First-principles data

[DFT (PBE)] Co₃Cu₃Sn₂ (space group No. 166): density = 9.104 g/cm3, average nearest-neighbor distance = 2.535 Å, lattice parameter along the a axis = 4.296 Å, c = 20.71 Å, mean distance between the cobalt site and the 8 closest atoms = 2.593 Å
[DFT (PBEsol)] Al₂BGaInN₅ (space group No. 160): density = 4.959 g/cm3, average nearest-neighbor distance = 1.820 Å, lattice parameter along the a axis = 3.102 Å, c = 38.50 Å, mean distance between the N site and its first-shell neighbors = 1.915 Å
[DFT (PBEsol)] BiIn₂P (space group No. 160): density = 6.235 g/cm3, average nearest-neighbor distance = 2.642 Å, lattice parameter along the a axis = 4.428 Å, c = 22.10 Å, mean distance between the bismuth site and the 4 closest atoms = 2.850 Å
[DFT (PBEsol)] NaBr2Cl (space group P4/mmm): density = 2.878 g/cm3, average nearest-neighbor distance = 2.567 Å, lattice parameter along the a axis = 3.937 Å, c = 8.126 Å, mean distance between the sodium site and the 4 closest atoms = 2.784 Å
[DFT (PBE)] PbTi2HfO6 (space group R32): density = 7.924 g/cm3, average nearest-neighbor distance = 2.037 Å, lattice parameter along the a axis = 5.632 Å, c = 13.22 Å, mean distance between the lead site and the 3 closest atoms = 2.443 Å
[rVV10] Ge₂SbScSe₅ (space group No. 156): density = 5.189 g/cm3, average nearest-neighbor distance = 2.775 Å, lattice parameter along the a axis = 4.022 Å, c = 16.15 Å, mean distance between the Se site and its first-shell neighbors = 2.833 Å
[DFT (PBEsol)] BaSnPCl (space group R3m): density = 4.336 g/cm3, average nearest-neighbor distance = 2.912 Å, lattice parameter along the a axis = 4.250 Å, c = 23.68 Å, mean distance between the tin site and the 6 closest atoms = 3.248 Å
[PBE+D3(BJ)] HfTaSSe3 (space group P3m1): density = 7.938 g/cm3, average nearest-neighbor distance = 2.599 Å, lattice parameter along the a axis = 3.551 Å, c = 24.07 Å, mean distance between the tantalum site and the 6 closest atoms = 2.613 Å
[DFT (PBEsol)] BP (boron phosphide) (space group No. 194): density = 3.430 g/cm3, average nearest-neighbor distance = 2.163 Å, lattice parameter along the a axis = 3.041 Å, c = 5.051 Å, shortest B nearest-neighbor distance = 2.163 Å [experimental value: BP (cubic, F-43m): density 2.97 g/cm³ (theoretical density)]
[DFT (PBE)] Li₂O₆PTa (space group No. 146): density = 5.875 g/cm3, average nearest-neighbor distance = 1.805 Å, lattice parameter along the a axis = 4.954 Å, c = 12.84 Å, mean distance between the phosphorus site and the 6 closest atoms = 1.725 Å
[DFT (PBEsol)] Ga₃O₆Sc (space group No. 148): density = 5.703 g/cm3, average nearest-neighbor distance = 1.947 Å, lattice parameter along the a axis = 5.087 Å, c = 27.29 Å
[DFT (LDA)] La2FeAlO6 (space group P4/mmm): density = 7.244 g/cm3, average nearest-neighbor distance = 2.019 Å, lattice parameter along the a axis = 5.304 Å, c = 3.721 Å, mean distance between the iron site and the 6 closest atoms = 1.877 Å
[DFT (PBEsol)] Ir₂PdPt₃Si₃ (space group No. 38): density = 15.10 g/cm3, average nearest-neighbor distance = 2.373 Å, lattice parameter along the a axis = 3.711 Å, lattice constant b = 11.43 Å, c = 6.017 Å, mean distance between the iridium site and the 11 closest atoms = 2.764 Å
[DFT (PBEsol)] Se₅SnZn₄ (space group No. 139): density = 6.446 g/cm3, average nearest-neighbor distance = 2.613 Å, lattice parameter along the a axis = 3.849 Å, c = 26.96 Å, mean distance between the zinc site and the 6 closest atoms = 2.703 Å
[DFT (PBEsol)] ordered Cd₀.₅Mg₀.₅Ga₂O₄ (space group No. 216), +2% equibiaxial strain in (001): density = 5.784 g/cm3, average nearest-neighbor distance = 1.998 Å, shortest O–neighbor distance in the first coordination shell = 1.977 Å, longest O–neighbour distance in the first coordination sphere = 2.115 Å, lattice strain Δd/d0 of the (001) planes = -2.676 %
[DFT (PBE)] ordered InAs₀.₅Sb₀.₅ (space group No. 31): density = 5.369 g/cm3, average nearest-neighbor distance = 2.728 Å